| Crystal | Space group | System | Functional | Remark | E_form [eV] |
|---|---|---|---|---|---|
| tetragonal In5Se8 | No. 119 | neutral antisite In on the Se sublattice (3-fold site), 26-atom cell, Se-rich | r2SCAN+SOC | doubtful: it includes the strain energy of another functional's geometry | 0.9 |